Calculated properties

Task: estimate the PET-OMat-S (machine-learned potential) result for TaCs2Br6 (space group P-3m1, no. 164).
Answer: energy of formation -1.5 eV per atom

Q: What does DFT-PBEsol give for BaAsF (space group Cmcm, no. 63)?
A: The energy of formation is -2.4 eV per atom.

Task: estimate the vdW-DF2 result for Co6Ga2Al4ZnIn (space group C2/m) (remark: doubtful: it includes the strain energy of another functional's geometry).
Answer: energy of formation -0.2 eV per atom

Q: What does DFT-HSE06 give for In4Nb2VPO16 (space group Imm2)?
A: The energy of formation is -2.2 eV per atom.